Task: estimate the r²SCAN+rVV10 result for Na$_2$LiGaBr$_4$ in Imma, #74.
Answer: electron density of states mass 0.76 m_e, effective density of conduction states at 300 K 1.7e+19 per cm³, distance to the next conduction band 0.21 eV, hole mass 1.8 m_e, hole density of states mass 5.4 m_e and effective density of valence states at 300 K 3.2e+20 per cm³

Task: estimate the r²SCAN+U shifted to the HSE06 gap result for Bi$_3$Mn$_2$O$_7$ in P2$_1$, #4.
Answer: refractive index at long wavelengths 2.36, electronic permittivity 5.57, refractive index at 589 nm 2.51, birefringence at long wavelengths 0.103, birefringence at 589 nm 0.183 and onset of direct absorption at 1 per μm 2.72 eV

Task: estimate the DFT (r2SCAN) result for Ni8Sb in I4/mmm.
Answer: absorption of a small sphere in water (400 to 700 nm) 18 μm²/μm³ and absorption of a small sphere in water (700 to 1350 nm) 3.8 μm²/μm³

Task: estimate the DFT (r2SCAN) result for Fe$_2$B$_7$ in Pbam, #55.
Answer: electrons per atom (filled shells, Fe 3d) 6.8, band centre from the Fermi level (filled shells, Fe 3d) -2.93 eV, electrons per atom (filled shells, B 2p) 2.5 and band centre from the Fermi level (filled shells, B 2p) -6.25 eV